Calculations on ordered InP0.5As0.5 in P21/m with r2SCAN meta-GGA yield a D_calc of 5.081 g cm⁻³, a ⟨dNN⟩ of 2.457 Å, a length of lattice vector a of 7.336 Å, a unit-cell edge length b of 4.236 Å, a length of lattice vector c of 7.467 Å and a conventional unit cell angle β of 109.1 °. Calculations on wurtzite CdS in P63mc (+2% uniaxial strain along [0001]) with DFT (PBEsol) yield a strain energy Es of 1.966 meV per atom and a uniaxial tensile stress (negative in compression) of 1.371 GPa. With r2SCAN meta-GGA, we obtain for Pb4Cd2SnTe7 in R3m a formation enthalpy of -0.4 eV atom⁻¹. Calculations on V2Cr3 in I4/mmm with MS0 yield a theoretical bandgap of 0.0 eV. With DFT-LDA, we obtain for AlCuCa in I4/mmm a D(E) averaged from about 0.2 eV below to about 0.2 eV above EF of 0.371 states/eV per atom and a ΔE relative to P-62m of 19.32 meV per atom. Calculations on Sc2Ba2O5 in C2/m with r2SCAN meta-GGA (remark: without LO-TO splitting) yield a highest phonon wavenumber at q = 0 (without LO–TO splitting) of 614 cm-1. Calculations on AgCd2InSe2S2 in Fmm2 with r2SCAN+D3(BJ) yield a me* of 0.11 m₀. Calculations on W2TaS2Se4 in P3m1 with r2SCAN meta-GGA (remark: doubtful: it includes the strain energy of another functional's geometry) yield a formation enthalpy of -0.6 eV atom⁻¹. With PBEsol+D3(BJ), we obtain for CdMg3Se4 in Pmm2 a lowest zone-centre optic mode frequency (negative when imaginary) of 41.60 cm-1, a mean electronic dielectric constant ε∞ of 5.296 and a direction-averaged n(0) of 2.301. With r2SCAN meta-GGA, we obtain for WRu2Cu in Fm-3m (remark: without LO-TO splitting) a highest phonon wavenumber at q = 0 (without LO–TO splitting) of 223 cm-1. Calculations on LaCo2Ga5 in Immm with r2SCAN+rVV10 yield a formation enthalpy of -0.4 eV atom⁻¹. Calculations on NaN3 in I4/mcm with r2SCAN meta-GGA yield a D_calc of 2.170 g cm⁻³, a ⟨dNN⟩ of 1.546 Å, a length of lattice vector a of 5.680 Å, a length of lattice vector c of 6.167 Å and a ⟨dNN⟩ (Na site, 8-fold coordination) of 2.666 Å. In experiments on NaN3 (hexagonal, R-3m), the density is 1.846 g/cm³ (293 K).